Calculated properties

clean (110) surface of tungsten, reaction SiH2I2 → SiH2I* + I* at a full inhibitor layer of (dimethylamino)trimethylsilane (bound by SiMe3(NMe2) → SiC5H14N* + ½ H2; 2.0 per nm²), 10 Pa gas pressure, 1.48 nm² cell by transition-state theory on rev-vdW-DF2//r2SCAN+rVV10 (remark: not checked against measurements; from a constrained structure, not a true saddle; the inhibitors move aside, over an unknown barrier; the top may be a constrained point on the way into the layer; with estimated vibrations) -> log10 of the first-order rate constant for reaction of the adsorbed species, in s⁻¹, at 400 °C 6.8
clean (111) surface of copper, reaction Ru(EtCp)2 → Ru(EtCp)* + EtCp* (Ru(EtCp)2 = bis(ethylcyclopentadienyl)ruthenium) at a full inhibitor layer of butanethiol (bound by BuSH → C4H9S* + ½ H2; 6.1 per nm²), 10 Pa gas pressure, 1.48 nm² cell by transition-state theory on rev-vdW-DF2//r2SCAN+rVV10 (remark: not checked against measurements; a surface atom is drawn up, over an unknown barrier; from a constrained structure, not a true saddle; its electronic state is in doubt; with estimated vibrations) -> log10 of the first-order rate constant for reaction of the adsorbed species, in s⁻¹, at 250 °C -29.1
Mo native oxide, modeled as a-MoO3 with 4.1 OH/nm², reaction O-[C6H11]* + MoCl5 → O-MoCl4* + [C6H11]Cl at a full inhibitor layer of 3-hexyne (bound by hexyne + H* → C6H11*; 2.7 per nm²), 10 Pa gas pressure, 1.46 nm² cell by transition-state theory on HSE06-D3(BJ)//r2SCAN+rVV10 (remark: not checked against measurements; a structure isn't fully relaxed; from a constrained structure, not a true saddle; one patch of a glass that a learned potential made; with estimated vibrations) -> log10 of the first-order rate constant for reaction of the adsorbed species, in s⁻¹, at 400 °C -7.9
OH-terminated amorphous SiO2 (4.1 OH nm⁻²), reaction [CH3O3S]* + HfCl4 → Cl* + [CH3O3S]HfCl3 at a full inhibitor layer of methanesulfonic acid (bound by MeSO3H + OH* → CH3SO3* + H2O; 3.4 per nm²), less one molecule per cell,, 10 Pa gas pressure, 1.45 nm² cell by transition-state theory on optB88-vdW//r2SCAN+rVV10 (remark: not checked against measurements; an unconfirmed saddle; one patch of a glass that a learned potential made; the slab has a lower form; with estimated vibrations) -> log10 of the first-order rate constant for reaction of the adsorbed species, in s⁻¹, at 250 °C 2.5
amorphous HfO2 with 6.7 OH per nm², reaction SiH4 → SiH3* + H*, 1.19 nm² cell, gas at 10 Pa by transition-state theory on optB88-vdW//r2SCAN+rVV10 (remark: r2SCAN+rVV10 missed its lab check on sticking probabilities; a higher saddle may lie on the way; one patch of a glass that a learned potential made; other bonds change too; the saddle covers only part of the step; with estimated vibrations) -> log10 of the first-order rate constant for reaction of the adsorbed species, in s⁻¹, at 250 °C 3.2
clean (0001) surface of ruthenium, reaction [C6H15O3Si]* + Ru(PhEt)(Et-chd) → [C6H15O3Si]Ru(PhEt)* + Et-chd (Ru(PhEt)(Et-chd) = (1-ethyl-1,4-cyclohexadiene)(ethylbenzene)ruthenium) at a full inhibitor layer of trimethoxy(propyl)silane (bound by Si(nPr)(OMe)3 → SiC6H15O3* + ½ H2; 1.9 per nm²), less one molecule per cell,, 10 Pa gas pressure, 1.57 nm² cell by transition-state theory on optB88-vdW//r2SCAN+rVV10 (remark: not checked against measurements; from a constrained structure, not a true saddle; the constraint may raise the top; with estimated vibrations) -> log10 of the first-order rate constant for reaction of the adsorbed species, in s⁻¹, at 250 °C -19.8
amorphous Si3N4 with 4.3 NH2 and 4.3 NH per nm², reaction MoOF4 → MoOF3* + F* at a full inhibitor layer of acetylacetone (enol) (bound by Hacac + NH2* → C5H7O2* + NH3; 3.4 per nm²), less one molecule per cell,, 1.16 nm² cell, gas at 10 Pa by transition-state theory on optB88-vdW//r2SCAN+rVV10 (remark: not checked against measurements; an unconfirmed saddle; its edge-sharing tetrahedra may be unusually reactive; one patch of a glass that a learned potential made; other bonds change too; the slab has a lower form; with estimated vibrations) -> log10 of the first-order rate constant for reaction of the adsorbed species, in s⁻¹, at 400 °C -4.2
OH-terminated amorphous Al2O3 (7.2 OH nm⁻²), reaction [C5H7O2]* + WCl5 → Cl* + [C5H7O2]WCl4 at a full inhibitor layer of acetylacetone (enol) (bound by Hacac + OH* → C5H7O2* + H2O; 3.6 per nm²), 10 Pa gas pressure, 1.11 nm² cell by transition-state theory on HSE06-D3(BJ)//r2SCAN+rVV10 (remark: not checked against measurements; from a constrained structure, not a true saddle; one patch of a glass that a learned potential made; the slab has a lower form; the true top may be higher; with estimated vibrations) -> log10 of the first-order rate constant for reaction of the adsorbed species, in s⁻¹, at 400 °C -11.2
Co native oxide surface model: wurtzite CoO(0001), 5.7 OH/nm², all bridging, reaction BuSH → SBu* + H* (by S-H scission; BuSH = butanethiol), 10 Pa gas pressure, 1.40 nm² cell by transition-state theory on rev-vdW-DF2//r2SCAN+rVV10 (remark: this method missed its lab check on sticking probabilities; a lower path may exist; an unconfirmed saddle; includes a rearrangement of the surface; this method nearly closes the oxide's gap; with estimated vibrations) -> log10 of the first-order rate constant for reaction of the adsorbed species, in s⁻¹, at 250 °C 9.2
TiN(111), with a full layer of O in the places of the next N, and H on one O in three, reaction O-H* + RuCpEt(CO)2 → O-Ru(C5H5)(CO)2* + C2H6 (RuCpEt(CO)2 = dicarbonyl(cyclopentadienyl)(ethyl)ruthenium), 0.93 nm² cell, gas at 10 Pa by transition-state theory on optB88-vdW//r2SCAN+rVV10 (remark: r2SCAN+rVV10 missed its lab check on sticking probabilities; with estimated vibrations) -> log10 of the first-order rate constant for reaction of the adsorbed species, in s⁻¹, at 250 °C -11.3
hydroxylated m-ZrO2(-111) surface (4.5 bridging OH/nm²), reaction O-H* + Hf(MeCp)2Me(OMe) → O-Hf(MeCp)2(OMe)* + CH4 (Hf(MeCp)2Me(OMe) = methoxo(methyl)bis(methylcyclopentadienyl)hafnium), 10 Pa gas pressure, 1.33 nm² cell by transition-state theory on rev-vdW-DF2//r2SCAN+rVV10 (remark: this method missed its lab check on sticking probabilities; includes a rearrangement of the surface; other bonds change too; with estimated vibrations) -> log10 of the first-order rate constant for reaction of the adsorbed species, in s⁻¹, at 250 °C 8.7
clean (110) surface of molybdenum, reaction MoO2Br2 → MoO2Br2* (between the inhibitors) at a full inhibitor layer of bis(dimethylamino)dimethylsilane (bound by SiMe2(NMe2)2 → SiC6H17N2* + ½ H2; 2.0 per nm²), 10 Pa gas pressure, 1.54 nm² cell by transition-state theory on rev-vdW-DF2//r2SCAN+rVV10 (remark: not checked against measurements; from a constrained structure, not a true saddle; the adsorbed precursor is ionized, so this holds only at about one per cell; the inhibitors move aside, over an unknown barrier; the top may be a constrained point on the way into the layer; with estimated vibrations) -> log10 of the first-order rate constant for reaction of the adsorbed species, in s⁻¹, at 400 °C 9.6